SnNa2GeCl6 (R3) by rSCAN => me* 1.10 mₑ
tantalum hemicarbide (P-31m) by LDA => density of states within about 0.2 eV of the Fermi energy 0.369 states/eV per atom
MoNbS3Se (P3m1) by HSE06+D3(BJ) => density of states within about 0.2 eV of the Fermi energy 0.357 states/eV per atom
NbBaNO2 (P4mm) by DD-r²SCANH => computed min. direct gap 3.389 eV
tantalum palladium ruthenium silicide Ta2Pd3Ru3Si4 (I4/mmm) by r²SCAN => crystal density 10.89 g/cm3, avg. NN distance rNN 2.544 Å, lattice parameter along the a axis 4.088 Å, lattice parameter c 20.02 Å, mean Ru–neighbor distance (13 nearest neighbors) 2.747 Å, mean Pd–neighbor distance (13 nearest neighbors) 2.747 Å
Pt-Ni-Cu-Al compound Pt2NiCuAl2 (R3m), shear strain of +6.75% between the [1-100] and [11-20] directions by LDA => density of states within about 0.2 eV of the Fermi energy 0.505 states/eV per atom
Al3AgP2Te2 (P-4m2) by PET-MAD-S 1.6 (machine-learned potential) => K0 60 GPa
Zr-Au-Ga compound Zr6AuGa (Pm-3) by LDA => computed energy gap 0.00 eV
Ba2KAsO5 (Immm) by r²SCAN+rVV10 => formation energy from the elements -2.23 eV atom⁻¹
SnGe (P-6m2), -3% uniaxial strain along [0001] by r²SCAN => computed energy gap 0.00 eV
Zr-Ti-Cu compound Zr2TiCu (P4/mmm), biaxially strained by +1% in the (100) plane by HSE => computed energy gap 0.00 eV
Cu3Zn (P63/mmc) by r²SCAN => phonon-induced electrical resistivity parallel to the basal plane at 300 K 3.470 uOhm cm, phonon contribution to the c-axis resistivity at 300 K 2.571 uOhm cm, electron-phonon coupling constant λ 0.201, mean free path of electrons at 300 K 26.66 nm
copper gallium aluminum telluride Cu2GaAlTe4 (I-42m) by r²SCAN => me* 0.20 mₑ
lutetium zirconium germanide LuZrGe (P4/nmm) by PET-OMAD-S (machine-learned potential) => G_Hill 31.46 GPa, VRH-averaged elastic modulus E 83.87 GPa, C11 121.5 GPa, C12 67.54 GPa, C13 51.84 GPa, C33 171.3 GPa
Mg-Co-Ga compound MgCoGa (I4mm), in the unit cell of MgRuGa by rMGGAC => density of states within about 0.2 eV of the Fermi energy 0.418 states/eV per atom, average Fermi velocity 3.951 10⁵ m/s, spin polarisation near the Fermi level -60.11 %, maximum local spin moment 1.633 μB
Al4CdP4Se (R3m) by r²SCAN => total (electronic + ionic) dielectric constant 9.7
ordered HgSe0.5Te0.5 (P3m1) by HISS+SOC (remark: doubtful: the k-mesh, or the interpolation on it, may be too coarse) => computed energy gap 0.32 eV
cesium lithium cadmium telluride CsLiCdTe2 (I-4m2) by SOGGA => average volume per atom 32.1 Å³/atom
antiperovskite PbSr3O by AM05 => wavenumber of the lowest-lying optical phonon at the Brillouin zone centre (negative if imaginary) 70.84 cm^-1
ordered Sn0.25Si0.75 (Cm) by PET-MAD-S 1.6 (machine-learned potential) => average volume per atom 23.4 Å³/atom
potassium calcium magnesium telluride K2CaMg2Te4 (C2/m) by r²SCAN => wavenumber of the lowest-lying optical phonon at the Brillouin zone centre (negative if imaginary) 50.02 cm^-1, ⟨ε∞⟩ 4.610, orientationally averaged refractive index in the long-wavelength limit 2.147
W-Ru-Ir compound WRuIr2 (I4/mmm) by MACE-MPA-0 (machine-learned potential) => wavenumber of the lowest-lying optical phonon at the Brillouin zone centre (negative if imaginary) 110.2 cm^-1
aluminum gallium telluride AlGaTe3 (Cc), biaxially strained by -2% in the (100) plane by r²SCAN => strain energy 5.439 meV/atom, direction-averaged in-plane stress σip (positive for tension) -1.424 GPa
GaAl4N2P3 (I-4m2), +1.6% biaxial strain in the (001) plane by r²SCAN => εzz (z normal to the (001) plane) -1.948 %
ZnGeP2 (P-4m2), +1% biaxial strain in the (001) plane by r²SCAN => εzz (z normal to the (001) plane) -0.895 %
niobium titanium nitride NbTi3N4 (Pmmm) by MS-PBEl => density of states within about 0.2 eV of the Fermi energy 0.390 states/eV per atom
Zn2AgInTe4 (I-42m) by GGA-PBEsol => average volume per atom 30.4 Å³/atom
sodium cadmium iodide NaCdI3 (C2/m) by r²SCAN+D3(BJ) (remark: doubtful) => orientationally averaged effective hole mass (harmonic average) 2.215 mₑ
hafnium tin lead arsenide Hf4SnPbAs6 (I-42m), (100)-plane biaxial strain: +1.6%, cell clamped out of plane by optB88-vdW => computed energy gap 0.00 eV
Cd5HgS3Se3 (P3m1) by Stillinger-Weber (force field) => G_Hill 33.05 GPa, VRH-averaged elastic modulus E 83.39 GPa, C11 105.4 GPa, C12 36.39 GPa, C13 32.98 GPa, C33 108.9 GPa
CsCl-type ruthenium aluminide by HSE (remark: without LO-TO splitting) => top zone-centre optical mode 317 cm^-1
Al3AsSb2 (I-4m2), uniaxial [001] strain of -1.5% by GGA-PBEsol => wavenumber of the lowest-lying optical phonon at the Brillouin zone centre (negative if imaginary) 58.25 cm^-1, mean phonon thermal conductivity κph at a temperature of 300 K 27.49 W/m·K, phonon thermal conductivity κph in the plane normal to c at 300 K 30.39 W/m·K, κl,avg (300 K, no isotope scattering) 27.96 W/m·K